Calculated properties

Calculations on substitutional copper on the boron site in zinc-blende BN (charge 0, spin 1, about C2v symmetry, nucleus: N with 4 B at 1.55 to 1.57 Å, 3.98 Å from the atom with the most spin, mean of 2 alike) with r2SCAN on HSE06 geometries (remark: in a test radical the isotropic part was over 25% off the all-electron value) yield a ¹⁴N isotropic hyperfine coupling constant of 2.83 MHz and a ¹⁴N dipolar HFCC A_dip (A∥ = A_iso + 2A_dip) of 0.95 MHz.

With DD-PBE0 on HSE06 geometries, we obtain for Fe on Al's site in wurtzite AlN (P63mc) (charge 0, spin 5/2, about C3v symmetry, nucleus: N with 4 Al at 1.89 to 1.90 Å, 3.07 Å from the atom with the most spin) a ¹⁴N isotropic hyperfine coupling constant of 0.08 MHz, a ¹⁴N dipolar HFCC A_dip (A∥ = A_iso + 2A_dip) of 0.24 MHz, a quadrupolar coupling constant C_Q for nitrogen-14 of 0.03 MHz and a Voronoi spin population of the atom of 0.008 electrons.